Calculated properties

gaseous SiF3(OH)⁻, doublet, anion of: trifluoro(hydroxy)silane | ωB97X-D3(BJ) (remark: the ion is at best metastable) | Si partial atomic charge (Hirshfeld): 0.18 e | lowest F Hirshfeld atomic charge: -0.33 e | max. Hirshfeld charge on one F atom: -0.29 e | Hirshfeld charge of the hydroxo ligand: -0.26 e | Hirshfeld spin density on Si: 0.71 | minimum F atomic spin population (Hirshfeld): 0.03
gaseous Si(GeH3)F3⁻, doublet, anion of: trifluoro(germyl)silane | ωB97X-D3(BJ) | Si partial atomic charge (Hirshfeld): 0.20 e | Hirshfeld charge on the germyl ligand: -0.39 e | lowest F Hirshfeld atomic charge: -0.29 e | max. Hirshfeld charge on one F atom: -0.26 e | Hirshfeld spin density on Si: 0.46 | Hirshfeld spin population on the germyl ligand: 0.43
gaseous Si(OEt)⁺, singlet, cation of: ethoxosilicon | ωB97X-D3(BJ) | Si partial atomic charge (Hirshfeld): 0.83 e | Hirshfeld charge on the ethoxy ligand: 0.16 e
gaseous SiF2(OH)⁻, singlet, anion of: difluoro(hydroxo)silicon | ωB97X-D3(BJ) | Si partial atomic charge (Hirshfeld): -0.07 e | Hirshfeld atomic charge of each F: -0.32 e | Hirshfeld charge of the hydroxo ligand: -0.29 e
gaseous SiMe(OEt)2⁻, singlet, anion of: diethoxo(methyl)silicon | ωB97X-D3(BJ) | Si partial atomic charge (Hirshfeld): -0.04 e | net Hirshfeld charge on the Me ligand: -0.27 e | Hirshfeld charge on each ethoxo ligand: -0.35 e
gaseous SiH2F⁺, singlet, cation of: fluorosilyl radical | ωB97X-D3(BJ) | Si partial atomic charge (Hirshfeld): 0.99 e | Hirshfeld atomic charge of each H: 0.05 e | F partial atomic charge (Hirshfeld): -0.08 e
gaseous SiMe3(NHtBu), name: (tert-butylamino)trimethylsilane | ωB97X-D3(BJ) | Si partial atomic charge (Hirshfeld): 0.40 e | Hirshfeld charge on each CH3 ligand: -0.11 e | Hirshfeld charge on the tert-butylamido ligand: -0.09 e
gaseous SiCl3(NEtMe), name: trichloro(ethylmethylamino)silane | ωB97X-D3(BJ) | Si partial atomic charge (Hirshfeld): 0.38 e | lowest Cl Hirshfeld atomic charge: -0.13 e | max. Hirshfeld charge on one Cl atom: -0.10 e | sum of Hirshfeld atomic charges over the ethylmethylamido ligand: -0.04 e
gaseous Si(vinyl)F3⁺, doublet, cation of: trifluoro(vinyl)silane | ωB97X-D3(BJ) | Si partial atomic charge (Hirshfeld): 0.72 e | Hirshfeld charge on the vinyl group: 0.67 e | Hirshfeld atomic charge of each F: -0.13 e | Hirshfeld spin density on Si: 0.06 | spin population on the CH=CH2 group (Hirshfeld): 0.92 | Hirshfeld atomic spin population of each F: 0.02
gaseous SiH3(NCO), name: (isocyanato)silane | ωB97X-D3(BJ) | Si partial atomic charge (Hirshfeld): 0.41 e | Hirshfeld atomic charge of each H: -0.07 e | Hirshfeld charge on the isocyanato ligand: -0.22 e
gaseous Si(O)Me2⁻, doublet, anion of: dimethyloxosilicon | ωB97X-D3(BJ) | Si partial atomic charge (Hirshfeld): 0.08 e | O partial atomic charge (Hirshfeld): -0.61 e | Hirshfeld charge on each CH3 ligand: -0.23 e | Hirshfeld spin density on Si: 0.64 | Hirshfeld spin density on O: 0.15 | Hirshfeld spin population on each methyl ligand: 0.11
gaseous Si(NH2), name: amidosilicon | ωB97X-D3(BJ) | Si partial atomic charge (Hirshfeld): 0.06 e | net charge on the amido ligand from Hirshfeld population analysis: -0.06 e | Hirshfeld spin density on Si: 0.91 | spin population of the amido fragment from Hirshfeld analysis: 0.09
gaseous SiF3(NH2)⁻, doublet, anion of: aminotrifluorosilane | ωB97X-D3(BJ) (remark: the ion is at best metastable) | Si partial atomic charge (Hirshfeld): 0.15 e | lowest F Hirshfeld atomic charge: -0.32 e | max. Hirshfeld charge on one F atom: -0.28 e | net charge on the amido ligand from Hirshfeld population analysis: -0.23 e | Hirshfeld spin density on Si: 0.71 | minimum F atomic spin population (Hirshfeld): 0.03
gaseous SiHF2Br⁺, doublet, cation of: bromodifluorosilane | ωB97X-D3(BJ) | Si partial atomic charge (Hirshfeld): 0.69 e | H partial atomic charge (Hirshfeld): 0.02 e | Hirshfeld atomic charge of each F: -0.12 e | Br partial atomic charge (Hirshfeld): 0.53 e | Hirshfeld spin density on Si: 0.02 | Hirshfeld spin density on H: 0.00
gaseous SiBr(OMe), name: bromo(methoxo)silicon | ωB97X-D3(BJ) | Si partial atomic charge (Hirshfeld): 0.29 e | Br partial atomic charge (Hirshfeld): -0.17 e | net Hirshfeld charge on the methoxide ligand: -0.12 e
gaseous SiF(NH2)2⁻, singlet, anion of: diamidofluorosilicon | ωB97X-D3(BJ) | Si partial atomic charge (Hirshfeld): -0.11 e | F partial atomic charge (Hirshfeld): -0.34 e | Hirshfeld charge per amido ligand: -0.28 e
gaseous SiHF2I, name: difluoroiodosilane | ωB97X-D3(BJ) | Si partial atomic charge (Hirshfeld): 0.46 e | H partial atomic charge (Hirshfeld): -0.05 e | Hirshfeld atomic charge of each F: -0.19 e | I partial atomic charge (Hirshfeld): -0.04 e
gaseous SiH2(PMe3)⁻, doublet, in loosely held pieces, anion of: dihydrido(trimethylphosphine)silicon | ωB97X-D3(BJ) (remark: the ion is at best metastable) | Si partial atomic charge (Hirshfeld): -0.53 e | Hirshfeld spin density on Si: 0.88
gaseous SiClI3⁻, doublet, anion of: chlorotriiodosilane | ωB97X-D3(BJ) | Si partial atomic charge (Hirshfeld): 0.09 e | Cl partial atomic charge (Hirshfeld): -0.21 e | lowest I Hirshfeld atomic charge: -0.33 e | max. Hirshfeld charge on one I atom: -0.22 e | Hirshfeld spin density on Si: 0.34 | Hirshfeld spin density on Cl: 0.03
gaseous SiH2(C2H4), name: (ethylene)dihydridosilicon | ωB97X-D3(BJ) | Si partial atomic charge (Hirshfeld): 0.31 e | charge from Hirshfeld population analysis on each terminal H bound to the central Si: -0.06 e | Hirshfeld fragment charge q(C2H4): -0.19 e
gaseous SiCp, name: (cyclopentadienyl)silicon | ωB97X-D3(BJ) | Si partial atomic charge (Hirshfeld): 0.08 e | charge on the Cp moiety from Hirshfeld population analysis: -0.08 e | Hirshfeld spin density on Si: 0.69 | Cp spin population (Hirshfeld): 0.32
gaseous SiCl3(NH3), name: amminetrichlorosilicon | ωB97X-D3(BJ) | Si partial atomic charge (Hirshfeld): 0.24 e | lowest Cl Hirshfeld atomic charge: -0.16 e | max. Hirshfeld charge on one Cl atom: -0.15 e | sum of Hirshfeld atomic charges over the NH3 ligand: 0.22 e | Hirshfeld spin density on Si: 0.60 | minimum Cl atomic spin population (Hirshfeld): 0.06
gaseous SiClBr⁺, doublet, cation of: bromochlorosilylene | ωB97X-D3(BJ) | Si partial atomic charge (Hirshfeld): 0.64 e | Cl partial atomic charge (Hirshfeld): 0.14 e | Br partial atomic charge (Hirshfeld): 0.22 e | Hirshfeld spin density on Si: 0.65 | Hirshfeld spin density on Cl: 0.15 | Hirshfeld spin density on Br: 0.20
gaseous Si(SH)2⁺, doublet, cation of: bis(sulfanyl)silicon | ωB97X-D3(BJ) | Si partial atomic charge (Hirshfeld): 0.53 e | stockholder (Hirshfeld) charge on each SH fragment: 0.24 e | Hirshfeld spin density on Si: 0.67 | Hirshfeld spin population on each sulfanyl ligand: 0.16